Simulation summary

Q: What does DFT (r2SCAN) give for Pd₈SiAs₂ [C2/m, No. 12]?
A: The closest Pd–As contact distance is 2.42 Å and the closest Pd–Si contact distance is 2.47 Å.

Task: estimate the DFT (r2SCAN) result for YPt₂Ge (yttrium platinum germanide) [Cmcm, No. 63].
Answer: closest Pt–Ge contact distance 2.53 Å and closest Y–Ge contact distance 2.91 Å

Q: What does DFT (r2SCAN) give for Ho(SO4)(OH) [P21/c]?
A: The closest H–O contact distance is 0.97 Å, the closest S–O contact distance is 1.46 Å and the closest Ho–O contact distance is 2.23 Å.

Task: estimate the r2SCAN+rVV10 result for RbNaZrS₃ (rubidium sodium zirconium sulfide) [C2/c, No. 15].
Answer: closest Zr–S contact distance 2.36 Å, closest Na–S contact distance 2.71 Å and closest Rb–S contact distance 3.44 Å

Task: estimate the r2SCAN+rVV10 result for AgGe3Te4 [Imm2].
Answer: closest Ge–Te contact distance 2.76 Å and closest Ag–Te contact distance 2.92 Å

Q: What does r2SCAN+rVV10 give for NiAgSb₆ (nickel silver antimonide) [C2/m, No. 12]?
A: The closest Ni–Sb contact distance is 2.55 Å and the closest Ag–Sb contact distance is 2.75 Å.

Q: What does DFT (r2SCAN) give for LiTmSiO₄ [Pnma, No. 62]?
A: The closest Si–O contact distance is 1.61 Å, the closest Li–O contact distance is 2.15 Å and the closest Tm–O contact distance is 2.18 Å.

Task: estimate the DFT (r2SCAN) result for Ti₆WGa₅ intermetallic [C2/m, No. 12].
Answer: closest Ti–Ga contact distance 2.72 Å and closest Ti–W contact distance 2.73 Å

Q: What does DFT (r2SCAN) give for MgNiBi intermetallic [P4/nmm, No. 129]?
A: The closest Mg–Ni contact distance is 2.67 Å and the closest Ni–Bi contact distance is 2.73 Å.

Q: What does DFT (r2SCAN) give for La₅Rh₄ intermetallic [Pnma, No. 62]?
A: The closest La–Rh contact distance is 2.68 Å and the nearest-neighbour Rh–Rh distance is 2.76 Å.

Q: What does DFT (r2SCAN) give for Li₄O(CO₃) [Cm, No. 8]?
A: The closest C–O contact distance is 1.28 Å and the closest Li–O contact distance is 1.83 Å.

Task: estimate the DFT (r2SCAN) result for V₆Mo₅Sn intermetallic [Immm, No. 71].
Answer: closest V–Mo contact distance 2.60 Å and closest V–Sn contact distance 2.75 Å